Formula, System, Theory, Bader charge of the C atom in charge state -1 [e]
luzonite-type Ga0.75Al0.25As, "carbon atom occupying an arsenic lattice site, ordered alloy", DFT (r2SCAN), -1.80